First-principles data

bare m-HfO₂(001) surface, O atom (in C4H10AlO; bonded to C and Al, and to Hf of the surface) of reacted AlMe2(OiPr) (split into C4H10AlO (on Hf and O) and CH3 (on Hf)), coverage = 0.95/nm2; r2SCAN ΔSCF on r2SCAN+rVV10 geometries (remark: its lab check passed, but had no case like this; the surface is metastable, as it has a lower form; other products may be lower); O 1s core-level binding energy (CLBE, from the surface's pre-adsorption vacuum level, aligned to one measured peak) 537.41 eV; O 1s core-level shift with respect to the substrate line 1.36 eV; O 1s core-level shift excluding final-state screening, relative to the same line of the substrate 0.62 eV; relaxation contribution to the O 1s chemical shift with respect to the substrate peak 0.74 eV